bare (110) face of molybdenum, reaction MoOCl4 → MoOCl3* + Cl* at a full inhibitor layer of bis(dimethylamino)dimethylsilane (bound by SiMe2(NMe2)2 → SiC6H17N2* + ½ H2; 2.0 per nm²), less one molecule per cell,, 1.54 nm² cell by optB88-vdW//r²SCAN+rVV10 (remark: not checked against measurements; other bonds change too) → reaction energy before product desorption, relative to the separated reactants -6.87 eV
an isolated pair of neutral Se and Y atoms, lowest electronic state found by scalar-relativistic r²SCAN → gap from the lowest to the next electron configuration found with the atoms 0.35 Å apart 0.94 eV, gap from the lowest to the next electron configuration found with the atoms 0.4 Å apart 0.97 eV, gap from the lowest to the next electron configuration found with the atoms 0.45 Å apart 0.42 eV, gap from the lowest to the next electron configuration found with the atoms 0.9 Å apart 0.61 eV, gap from the lowest to the next electron configuration found with the atoms 1 Å apart 0.24 eV, gap from the lowest to the next electron configuration found with the atoms 1.3 Å apart 0.29 eV
fcc Cu asymmetric Σ75 grain boundary (3 -4 0)/(2 -11 10) (52.2°) with interstitial N, site ranked 47 of 90 from the most stable by a learned potential, 1.04 solute atoms per nm² by DFT-PBEsol (remark: not checked against measurements; may depend on the cell's size) → ΔE_seg (reference: solute at its most stable site in bulk Cu, negative = favourable) -0.41 eV
bare Pt(111), one impact of a neutral 6.8 eV Xe atom, incident at 45° from the normal, on a line that passes 1.17 Å from Pt at the top and 1.94 Å from Pt at the top, slab at 0 K, at the moment of the greatest force on the projectile by DFT-r2SCAN (remark: not checked against measurements; one trajectory, not a mean) → E_pot − E_pot(slab at rest, projectile at ∞) 3.05 eV
a-InGaZnO₄ (low density, 5.24 g/cc), Zn atom (bonded to 4 O; to 5 O without the defect; 2.61 Å from the defect) at an O vacancy holding one H (charge -1; as H on metal; the missing O was bonded to 2 In and 2 Zn; nearest metals In at 1.5 Å, In at 2.1 Å, Zn at 2.5 Å, Zn at 2.6 Å and Ga at 3.9 Å) by HSE06 on r²SCAN geometries (remark: such values missed their lab check; a learned potential made the glass; metals trap two of the electrons, and in HSE06 such forms are almost never as stable as charge +1) → ⁶⁷Zn C_Q 19.6 MHz
gas-phase reaction BCl3(NH2Me) → BCl3 + MeNH2 by ωB97M(2)//PBE0-D3(BJ) (remark: this method missed its lab check) → bond-breaking enthalpy at 298 K 128.5 kJ mol⁻¹
H-capped silicon (100)-(2×1) surface, one H on each atom of the dimers, (tert-butyl)phosphine adsorbed, 1.18 nm² cell by r²SCAN+rVV10 (remark: not checked against measurements) → molecular ΔE_ads (negative for binding) -0.33 eV
aq. reaction producing SiH₃(OH) + SiH₄ from H₂O + Si₂H₆, undissociated molecules at 1 mol/L in pure water, no explicit solvent by DLPNO-CCSD(T)/CBS//B3LYP-D4 plus ωB97M-V/SMD solvation (remark: checked against only a few measurements) → ΔG_rxn at 25 °C -78.4 kJ mol⁻¹
hexagonal ruthenium metal (Ru) (#194), in tension along [0001], other stresses relaxed by DFT-r2SCAN (remark: this method missed its lab check; in r2SCAN an instability sets in before the peak) → tensile σ_ideal (first true-stress peak) 53.2 GPa, σ_ideal/E 0.090
(121) twin boundary of TiSi₂ in its C54 structure, with a the shortest axis and c the longest by RPBE (remark: not checked against measurements) → separation energy 2.10 J m-2
the gas-phase ligand exchange Si(OCH3)4 + AlH3 → SiH(OCH3)3 + AlH2(CH3O) by ωB97X-D3(BJ) → new Si–H bond length in the first product 1.48 angstrom, MBO of the newly formed Si–H bond in product 1 0.97, Hirshfeld charge of Si in the first product 0.50 e, distance between the newly bonded Al and O atoms in the second product 1.69 angstrom, Mayer bond order of the new Al-O bond in the second product 1.17, Hirshfeld charge at the Al center of the second product 0.56 e
β-Si3N4 (P63/m), As on N's site, charge -1, spin 1/2, on the N site with 3 Si at a mean 1.74 Å, about C1 symmetry, nucleus: Si with 4 N at 1.72 to 1.80 Å and 1 Si at 2.44 Å, 2.44 Å from the atom with the most spin by r²SCAN on HSE06 geometries (remark: this charge is never the stable one) → integrated spin magnetization in the atom's Voronoi volume 0.175 electrons
Sc-doped m-Hf₀.₅Zr₀.₅O₂ (P21/c), 12.5 cat% Sc, with 3.12% compensating O vacancies, clamped to the polar phase's (001) plane at -2% biaxial strain, in its own lowest orientation, one quasi-random Hf14Zr14Sc4O62 cell by DFT-PBEsol (remark: not checked against measurements) → pseudocubic lattice parameter, shortest axis 4.937 angstrom, length of the middle pseudocubic axis 5.105 angstrom, longest pseudocubic lattice parameter 5.365 angstrom
ZrSiO4 (I41/amd), N on O's site, charge 0, spin 1/2, about Cs symmetry by DFT-HSE06 → total spin population on the N atoms 0.87 electrons, total spin population on the O atoms 0.13 electrons, total spin population on the Si atoms 0.01 electrons, total spin population on the Zr atoms -0.01 electrons
surface decomposition of SiCl₃N(CH₃)₂* to SiCl₂N(CH₃)₂* + Cl* on the Si termination of Mo₃Si(110) by r²SCAN+rVV10//rev-vdW-DF2 (remark: the same calculation in rev-vdW-DF2 missed its lab check; an adsorbed state has a lower form, perhaps behind a barrier) → Ea from the adsorbed reactant 0.47 eV
*CH₃CHC(O)CHCHC → *CH₂CHC(O)CHCHC + *H over Rh(211) by harmonic transition-state theory on rev-vdW-DF2 (remark: this method missed its lab check on barriers) → log10 kf(200 °C) in s⁻¹ 10.4, log10 kf(300 °C) in s⁻¹ 10.8, log10 kf(400 °C) in s⁻¹ 11.1, log10 of the backward rate constant in site⁻¹ s⁻¹ at 300 °C and unit coverages 7.1